Q: What does DD-RSH-CAM give for Nb on the Mg site in ordered Mg₀.₇₅Cd₀.₂₅Te in No. 215 (an ordered alloy)?
A: The Nb–Te nearest-neighbour bond length for charge -1 is 2.82 Å, the Nb displacement from the ideal lattice site, charge state -1 is 0.47 Å, the Nb–Cd nearest-neighbour bond length for charge -2 is 2.85 Å and the Nb displacement from the ideal lattice site, charge state -2 is 0.41 Å.